single Cu adatom on the Pd(110) surface by transition-state theory on PBEsol (remark: the same calculation in r2SCAN+rVV10 missed its lab check on barriers) → hopping rate per path in the second easiest direction at 25 °C 1.5e-11 s⁻¹, hopping rate per path in the second easiest direction at 100 °C 7.4e-07 s⁻¹, hopping rate per path in the second easiest direction at 250 °C 0.17 s⁻¹, hopping rate per path in the second easiest direction at 400 °C 160 s⁻¹
gas-phase reaction N2H4 → 2 NH2 by a collision-limit estimate on PBE0-D3(BJ) with Lindemann falloff (remark: not checked against measurements) → log10 of the upper-bound first-order rate constant (s⁻¹) at 300 °C under 100 Pa of N2 -11.1
CO2 adsorbed on the bare a-InGaZnO4 surface (a = amorphous), molecular adsorption, coverage 0.86 nm⁻² by r²SCAN+rVV10 (remark: one small patch, and a learned potential made the glass; a bond of the surface opens) → adsorption-induced deformation energy of the surface 3.80 eV, ΔE_def of the adsorbate 3.40 eV, adsorbate-slab interaction energy, excluding deformation energies -8.54 eV, nonlocal dispersion contribution to the adsorption energy -0.18 eV, change in zero-point energy upon adsorption 0.08 eV, largest harmonic wavenumber of the adsorbed species 1492 cm⁻¹
gas-phase dissociative ionization e⁻ + ZrCl3(dmp) → ZrCl3 + dmp⁺ (rearranged) + 2 e⁻, dmp: 3-dimethylaminopropyl by ωB97M-V//ωB97X-D3(BJ) (remark: not checked against measurements) → reaction threshold energy from thermochemistry at 0 K 8.71 eV
bare Co(0001), reaction AlMe2(OiPr) → AlMe(OiPr)* + Me* (AlMe2(OiPr) = isopropoxodimethylaluminium), 0.84 nm² cell by r²SCAN+rVV10 (remark: not checked against measurements) → E(adsorbed products) − E(separated reactants) -2.33 eV
clean Si0.5Ge0.5(100) with the p(2×2) buckled-dimer reconstruction, one impact of a neutral 25 eV Ar atom, incident along the normal, aimed at a point 0.1 Å from the highest Si atom, on a line that passes 0.10 Å from Si 0.9 Å below the top and 1.97 Å from Ge 3.1 Å below the top, slab at 0 K, depths below the host's highest atom, negative above it by r²SCAN molecular dynamics (remark: one trajectory, not a mean) → distance from the projectile to the nearest atom at 46.7 fs 2.53 Å, distance from the projectile to the nearest atom at 70 fs 2.68 Å, distance from the projectile to the nearest atom at 113.6 fs 3.16 Å, distance from the projectile to the nearest atom at 155.6 fs 2.92 Å, distance from the projectile to the nearest atom at 197.6 fs 3.28 Å, distance from the projectile to the nearest atom at 233.6 fs 4.11 Å
the gas-phase ion-pair formation e⁻ + BHFCl → BFCl⁺ + H⁻ + e⁻ by B2GP-PLYP-D3(BJ)//ωB97X-D3(BJ) (remark: not checked against measurements) → reaction threshold energy from thermochemistry at 0 K 11.79 eV
single Li atom on bicrystalline freestanding monolayer h-BN, 21.8° tilt boundary, 5-7 ring structure with N-N bonds by HSE06+rVV10 on r²SCAN+rVV10 geometries (remark: not checked against measurements; from below, a trap on the path costs more to leave) → E_a for penetration of the sheet from above, from the landing site 1.78 eV, E_a for penetration of the sheet from below, from the landing site 1.82 eV
amorphous multicomponent oxide with In, Ga and Zn cations in a mole ratio of 4:2:3, Zn atom (bonded to 4 O; 3.91 Å from the defect) at an O vacancy holding two H (charge +2; as one H on metal and a hydroxyl; the missing O was bonded to 2 In and 2 Ga; nearest metals Ga at 1.8 Å, Ga at 2.2 Å, In at 2.4 Å, In at 2.5 Å and Zn at 3.5 Å) by HSE06 on r²SCAN geometries (remark: such values missed their lab check; a learned potential made the glass) → ⁶⁷Zn quadrupole coupling C_Q (eQV_zz/h) 6.1 MHz
a-Al2SiO5, reaction Si-O + HF → Si-F + H-O of one molecule with one Si-O bond, at a representative 1.7 Å Si–O bond, with the attacked Si coordinated by 4 O, and the leaving O by 2 Si and 1 Al at 92° and 139° to that bond by rev-vdW-DF2 on r²SCAN+rVV10 geometries (remark: barely checked against measurements; a learned potential made the glass; other bonds change too; probably about 0.2 eV too low, to judge by coupled cluster on molecules; the search is unsure in glasses with a metal; includes the molecule's move from another atom, where it may react more easily) → E_act with respect to the molecule's most favorable state next to the bond 1.33 eV
Si dangling bond (backed by two Si and one O) with added F near the interface of HfO2/SiO2 on Si(001), 0.6 Å deep in Si, interface 1, top SiO2/Si(001) interface by HISS (remark: one site in one model; shallow levels aren't counted; a lower structure may be missing) → stable defect charge state q from VBM to CBM of Si 0.00 e
interstitial O in amorphous In-Ga-O with an In/Ga atomic ratio of 1/2, site with a peroxide configuration at q = 0, O–Ga = 1.83 Å and O–In = 2.26 Å on one O, O–In = 2.14 and 2.45 Å on the other by HSE06 hybrid DFT (remark: a learned potential made the glass; not checked against measurements, and a related check on crystals missed; a single hole may be bound too weakly; one site in one model; includes a lasting rearrangement of the glass) → transition level ε(-1/0) measured down from the CBM 0.86 eV, transition level ε(-2/-1) measured down from the CBM 1.52 eV, transition level ε(-1/0) measured from the VBM 1.95 eV, transition level ε(-2/-1) measured from the VBM 1.29 eV
D513 Ni2Al3(11-20) under a thin melt-quenched Al2O3 layer, areal atomic density of layer 52 nm⁻², 2 samples averaged, 135 Å² periodic surface cell by PBEsol + Boltzmann transport (remark: the same calculation in r2SCAN missed its lab check on pure metals; a learned potential made the layer) → degree of diffuse electron scattering, 1 - p (0 when purely specular) 0.749, resistivity increase due to surface scattering times film thickness, per surface, for thick films, averaged over the direction of current flow 20.81 μΩ cm nm, surface-scattering contribution to the resistivity–thickness product per surface, thick-film limit, current along [0001] 23.28 μΩ cm nm, surface-scattering contribution to the resistivity–thickness product per surface, thick-film limit, current along [1-100] 18.34 μΩ cm nm
isolated system of one neutral copper atom and one neutral gallium atom, lowest electronic state identified by scalar-relativistic r²SCAN → E(next) − E(lowest) for the electron configurations found at R = 0.3 Å 0.30 eV, E(next) − E(lowest) for the electron configurations found at R = 0.35 Å 0.13 eV, E(next) − E(lowest) for the electron configurations found at R = 0.4 Å 0.55 eV, E(next) − E(lowest) for the electron configurations found at R = 0.45 Å 0.09 eV, E(next) − E(lowest) for the electron configurations found at R = 0.5 Å 0.41 eV, E(next) − E(lowest) for the electron configurations found at R = 0.7 Å 0.49 eV
sapphire (Al2O3), oxygen self-interstitial (O_i), charge state +1, C1 symmetry by RPBE at r²SCAN's lattice → length of the defect's O-O bond 1.381 Å
ZnO (P63mc) with Ta on 2.78% of the Zn sites (1.2×10²¹ cm⁻³), periodic array of neutral dopants, at the undoped r2SCAN lattice, site symmetry 3m, no spin-orbit coupling by HSE06 on r²SCAN geometries (remark: not checked against measurements) → calculated host E_g without dopants 2.514 eV